Simulation summary

Formula, Symmetry, Functional, Volume [Å3/atom]
MgLaAgSi2, I-4m2, r2SCAN+SOC, 20.4
orthorhombic ZrTiVN₄, No. 36, GGA-PBEsol, 9.8
tetragonal InSb₂AlAs₄, No. 82, r²SCAN, 29.7
orthorhombic La₇Bi₃N₂, No. 65, r2SCAN+D4+SOC, 27.7
monoclinic LuScNb₂O₈, No. 3, r²SCAN, 12.0
rhombohedral Ca₂Pt₃Cu, No. 166, GGA-PBEsol, 17.7
monoclinic PdAg₄Sn, No. 12, SevenNet-0 (machine-learned potential), 18.3
monoclinic Au₂Ag₂Ga, No. 15, PET-MAD-S 1.6 (machine-learned potential), 17.3
RbTlAu2I4, I222, r²SCAN, 40.8
NbW2, P-3m1, GGA-PBEsol, 16.2
orthorhombic InGaAl₃P₅, No. 44, r2SCAN+D4, 21.2
monoclinic TaTi₂Ni₃Al₁₈, No. 5, GGA-PBEsol, 14.8